{"formula": "InGaAsSb", "sg": "P-4m2", "case": "Se substituting for As (next to 4 Ga), 1 in 8", "xc": "r²SCAN+D3(BJ)-ATM", "calculated gap between filled and empty levels [eV]": 0.000}
{"formula": "ordered Mg0.75Cd1.25Si", "sg": "P-43m, #215", "xc": "PET-OMAD-S (machine-learned potential)", "volume [Å³/atom]": 21.1}
{"formula": "Zn3In2Ge3N8", "sg": "Pm", "xc": "r²SCAN+D3(BJ)-ATM", "calculated widest gap near the Fermi level [eV]": 0.429, "calculated gap between filled and empty levels [eV]": 0.429}
{"formula": "TaNbVO6", "sg": "Cm, #8", "xc": "SevenNet-l3i5 (machine-learned potential)", "shear modulus (Hill average) [GPa]": 52.29, "Young's modulus (Hill average) [GPa]": 135.1, "highest zone-centre vibration of the computed cell [cm⁻¹]": 777.6, "energy of mixing from Ta2VO6 and Nb2VO6 in the C2/m structure [meV/atom]": -0.139, "Poisson's ratio (Hill average)": 0.292, "longitudinal speed of sound in a polycrystal [km/s]": 5.478}
{"formula": "GdZnAsO", "sg": "P4/nmm, #129", "xc": "DFT-r2SCAN", "calculated widest gap near the Fermi level [eV]": 1.271, "calculated gap between filled and empty levels [eV]": 1.271}
{"formula": "Ti2NiAl3", "case": "film, in (10-10) orientation,, about 9 Å thick (on the ordered crystal's own axes), with Si for the outermost Al", "xc": "DFT-PBEsol", "work function [eV]": 4.06}
{"formula": "SrCaPtAl", "sg": "R3m, #160", "xc": "MACE-MPA-0 (machine-learned potential)", "bulk modulus [GPa]": 27}
{"formula": "GeSb2Te4", "sg": "R-3m, #166", "xc": "DFT (LDA)", "density of states within about 0.2 eV of the Fermi level [states/eV per atom]": 0.324}
{"formula": "CaNi3CuB", "sg": "P6/mmm, #191", "case": "Au_{Cu} center, 1 in 6", "xc": "mBEEF", "remark": "doubtful: it includes the strain energy of another functional's geometry", "substitution energy [eV]": -0.74}
{"formula": "(11-20) HfTi3C2As2 surface", "sg": "P3m1, #156", "case": "8.0 Å film", "xc": "TM", "density of states within about 0.2 eV of the Fermi level [states/eV per atom]": 0.401}
{"formula": "(1 0 0) Y4SiSe3 surface", "sg": "I4/mmm, #139", "case": "14.3 Å film", "xc": "r²SCAN+SOC", "density of states within about 0.2 eV of the Fermi level [states/eV per atom]": 0.381}
{"formula": "TaMoS2Te2", "case": "W substituting for Ta in a sheet, 1 in 6", "xc": "TM", "remark": "doubtful", "work function [eV]": 4.82}